Task: estimate the DFT (PBEsol) result for a (110) superlattice of rutile TiO2 and SnO2 (1 and 1 cation planes in turn, stress-free, space group Pm, the ideal rutile cell's axes a ≤ b) (remark: not checked against measurements; the cell is polar, so this may be a frozen ferroelectric's response; undoped rutile TiO2 comes out much too soft).
Answer: ionic polarization calculated from formal charges 18.7 μC cm⁻²

Task: estimate the DFT (PBEsol) result for perovskite PbTiO3 ((001) film at -1% biaxial strain, space group Cm, pseudocubic axes a ≤ b) (remark: not checked against measurements; functionals give different space groups; the cell is polar, so this may be a frozen ferroelectric's response).
Answer: ionic polarization calculated from formal charges 44.5 μC cm⁻²

Task: estimate the DFT-LDA result for TiO₂:Lu (rutile, 2 Lu_Ti + 1 V_O in 16 f.u.) (lowest-energy config. found, stress = 0, SG P1, ideal rutile axes, a ≤ b) (remark: not checked against measurements; the rutile cell can't hold a distortion that may lower it; the cell is polar, so this may be a frozen ferroelectric's response; undoped rutile TiO2 comes out much too soft; includes local shifts around the defects).
Answer: ionic polarization calculated from formal charges 9.1 μC cm⁻²

Task: estimate the r2SCAN+rVV10 result for Lu/Ta co-substituted anatase TiO₂ with 1 Lu and 1 Ta on the Ti sublattice per 8 f.u. (stress-free P2 structure, lowest-energy arrangement identified, parent anatase axes, a ≤ b) (remark: not checked against measurements; functionals disagree on whether it's polar; the cell is polar, so this may be a frozen ferroelectric's response; its symmetry isn't settled; includes local shifts around the defects).
Answer: ionic polarization calculated from formal charges 3.0 μC cm⁻²

Task: estimate the DFT (PBEsol) result for anatase TiO2 with 1 Bi for Ti and 1 F for O in 8 formula units (lowest arrangement found, stress-free, space group P1, the ideal anatase cell's axes a ≤ b) (remark: not checked against measurements; functionals give different space groups; the cell is polar, so this may be a frozen ferroelectric's response; includes local shifts around the defects).
Answer: ionic polarization calculated from formal charges 6.9 μC cm⁻²

Task: estimate the DFT (PBEsol) result for TiO₂:Al (rutile, 2 Al_Ti + 1 V_O in 16 f.u.) (lowest-energy configuration found, (001) film under +2% biaxial strain, space group Cm, ideal rutile axes with a ≤ b) (remark: not checked against measurements; the rutile cell can't hold a distortion that may lower it; the cell is polar, so this may be a frozen ferroelectric's response; undoped rutile TiO2 comes out much too soft; includes local shifts around the defects).
Answer: ionic polarization calculated from formal charges 10.8 μC cm⁻²

Q: What does DFT (PBEsol) give for anatase TiO₂ co-doped with 1 La substituting for Ti and 1 interstitial Li per 8 formula units (stress-free P1 structure, lowest-energy arrangement identified, parent anatase axes, a ≤ b) (remark: not checked against measurements; the cell is polar, so this may be a frozen ferroelectric's response; includes local shifts around the defects)?
A: The ionic polarization calculated from formal charges is 12.2 μC cm⁻².

Task: estimate the DFT-LDA result for a perovskite cell of 4 SrTiO₃ units with 1 of its titanium atoms replaced by hafnium (epitaxial (001) film, +3% in-plane biaxial strain, P2 symmetry, axes a_pc ≤ b_pc) (remark: not checked against measurements; for one orientation of the dopants; the cell is polar, so this may be a frozen ferroelectric's response; its symmetry isn't settled; omits the quantum motion that keeps real SrTiO3 non-polar; includes local shifts around the defects).
Answer: ionic polarization calculated from formal charges 25.2 μC cm⁻²

Q: What does DFT (PBEsol) give for perovskite SrTiO3 ((001) film clamped to the lattice of SrVO3, space group I4cm, pseudocubic axes a ≤ b) (remark: not checked against measurements; the cell is polar, so this may be a frozen ferroelectric's response; omits the quantum motion that keeps real SrTiO3 non-polar)?
A: The ionic polarization calculated from formal charges is 16.8 μC cm⁻².

Task: estimate the r2SCAN+rVV10 result for rutile TiO2 with 1 Sn for Ti in 8 formula units ((101) film clamped to the lattice of RuO2, space group P-1, the ideal rutile cell's axes) (remark: not checked against measurements; functionals disagree on whether it's polar; for one orientation of the dopants; undoped rutile TiO2 comes out much too soft; includes local shifts around the defects).
Answer: ionic polarization calculated from formal charges 0.0 μC cm⁻²

Q: What does r2SCAN+rVV10 give for perovskite KNbO3 ((001) film at -2% biaxial strain, space group P4mm, pseudocubic axes a ≤ b) (remark: not checked against measurements; the cell is polar, so this may be a frozen ferroelectric's response)?
A: The ionic polarization calculated from formal charges is 29.4 μC cm⁻².

Task: estimate the DFT (PBEsol) result for a SrTiO₃-based perovskite alloy with 2 Y on the Sr sublattice and 2 Al on the Ti sublattice per 8 formula units (one SQS supercell relaxed to zero stress, P1 symmetry, pseudocubic a ≤ b ≤ c) (remark: not checked against measurements; the cell is polar, so this may be a frozen ferroelectric's response; omits the quantum motion that keeps real SrTiO3 non-polar; includes local shifts around the defects).
Answer: ionic polarization calculated from formal charges 14.4 μC cm⁻²

Q: What does DFT (PBEsol) give for a perovskite cell of 4 SrTiO₃ units with 1 of its titanium atoms replaced by zirconium (epitaxial (001) film, 0% in-plane biaxial strain, P1 symmetry, axes a_pc ≤ b_pc) (remark: not checked against measurements; for one orientation of the dopants; the cell is polar, so this may be a frozen ferroelectric's response; omits the quantum motion that keeps real SrTiO3 non-polar; includes local shifts around the defects)?
A: The ionic polarization calculated from formal charges is 16.6 μC cm⁻².

Q: What does r2SCAN+rVV10 give for anatase-type TiO₂ doped with 1 Ti-site Lu and 1 O-site F per 8 formula units (lowest arrangement found, stress-free, space group Cmm2, the ideal anatase cell's axes a ≤ b) (remark: not checked against measurements; the cell is polar, so this may be a frozen ferroelectric's response; includes local shifts around the defects)?
A: The ionic polarization calculated from formal charges is 4.7 μC cm⁻².

Q: What does DFT-LDA give for TiO₂:Al (rutile, 2 Al_Ti + 1 V_O in 8 f.u.) (lowest arrangement found, (100) film clamped to the lattice of RuO2, space group Cm, the ideal rutile cell's axes) (remark: not checked against measurements; functionals give different space groups; the cell is polar, so this may be a frozen ferroelectric's response; undoped rutile TiO2 comes out much too soft; includes local shifts around the defects)?
A: The ionic polarization calculated from formal charges is 16.9 μC cm⁻².

Q: What does DFT (PBEsol) give for a SrTiO₃-based perovskite alloy with 1 Y on the Ti sublattice and 1 F on the O sublattice per 4 formula units (most favorable arrangement found, cell and ions relaxed, space group P1, referred to pseudo-cubic axes a ≤ b ≤ c) (remark: not checked against measurements; the cell is polar, so this may be a frozen ferroelectric's response; omits the quantum motion that keeps real SrTiO3 non-polar; includes local shifts around the defects)?
A: The ionic polarization calculated from formal charges is 14.2 μC cm⁻².

Task: estimate the DFT-LDA result for rutile TiO₂ with 1 Ti replaced by Gd and 1 interstitial hydrogen in a supercell of 8 formula units (lowest-energy config. found, stress = 0, SG P1, ideal rutile axes, a ≤ b) (remark: not checked against measurements; the cell is polar, so this may be a frozen ferroelectric's response; undoped rutile TiO2 comes out much too soft; includes local shifts around the defects).
Answer: ionic polarization calculated from formal charges 17.2 μC cm⁻²

Q: What does r2SCAN+rVV10 give for rutile TiO2 with 1 Zr for Ti in 8 formula units ((001) film at -2% biaxial strain, space group C2/m, the ideal rutile cell's axes a ≤ b) (remark: not checked against measurements; functionals disagree on whether it's polar; undoped rutile TiO2 comes out much too soft; includes local shifts around the defects)?
A: The ionic polarization calculated from formal charges is 0.0 μC cm⁻².

Task: estimate the DFT-LDA result for the perovskite modification of SrTiO₃ (epitaxial (111) film, misfit strain +2%, P1 symmetry, a ≤ b ≤ c in pseudocubic notation) (remark: not checked against measurements; functionals give different space groups; the cell is polar, so this may be a frozen ferroelectric's response; omits the quantum motion that keeps real SrTiO3 non-polar).
Answer: ionic polarization calculated from formal charges 14.4 μC cm⁻²

Q: What does r2SCAN+rVV10 give for a perovskite cell of 8 SrTiO₃ units with 4 of its strontium atoms replaced by barium (one quasi-random cell, (001) film clamped to the lattice of SrMoO3, space group Cc, pseudocubic axes a ≤ b) (remark: not checked against measurements; for one orientation of the dopants; the cell is polar, so this may be a frozen ferroelectric's response; omits the quantum motion that keeps real SrTiO3 non-polar; includes local shifts around the defects)?
A: The ionic polarization calculated from formal charges is 18.5 μC cm⁻².

Q: What does r2SCAN+rVV10 give for a perovskite cell of 4 SrTiO₃ units with 1 of its strontium atoms replaced by barium ((111) film at 0% biaxial strain, space group Pm, pseudocubic axes a ≤ b ≤ c) (remark: not checked against measurements; for one orientation of the dopants; the cell is polar, so this may be a frozen ferroelectric's response; omits the quantum motion that keeps real SrTiO3 non-polar; includes local shifts around the defects)?
A: The ionic polarization calculated from formal charges is 14.3 μC cm⁻².

Task: estimate the DFT-LDA result for rutile TiO₂ codoped with 1 Mg_Ti and 2 Ta_Ti per 8 f.u. (stress-free orthorhombic cell (Imm2), most stable ordering examined, axes of the rutile prototype with a ≤ b) (remark: not checked against measurements; functionals disagree on how polar it is; the cell is polar, so this may be a frozen ferroelectric's response; undoped rutile TiO2 comes out much too soft; includes local shifts around the defects).
Answer: ionic polarization calculated from formal charges 3.0 μC cm⁻²

Q: What does DFT (PBEsol) give for rutile TiO2 with 1 Mg for Ti and 2 Sb for Ti in 8 formula units (lowest arrangement found, stress-free, space group Imm2, the ideal rutile cell's axes a ≤ b) (remark: not checked against measurements; the cell is polar, so this may be a frozen ferroelectric's response; its symmetry isn't settled; undoped rutile TiO2 comes out much too soft; includes local shifts around the defects)?
A: The ionic polarization calculated from formal charges is 5.3 μC cm⁻².